Simulation summary

compound & space group & case & functional & remark & result \\
\hline
bare Si(100), with buckled dimers (p(2×2)) & - & Si atom (bonded to 3 C and Cl) of intact adsorbed SiMe3Cl, coverage 0.85 per nm² & r2SCAN on r2SCAN+rVV10 geometries & at best metastable, as a reacted form is lower & ground-state QTAIM charge of Si 2.79 e \\
α-quartz SiO$_2$ & P3$_2$21, no. 154 & Ir$_{i}$, charge -1, atom: Si with 4 O at 1.66 to 1.77 Å and 1 Ir at 2.28 Å, 2.3 Å from the defect & r²SCAN & - & Si Bader charge q (ground state) 3.08 e; shift in the QTAIM atomic charge of Si from its value in the defect-free crystal -0.15 e \\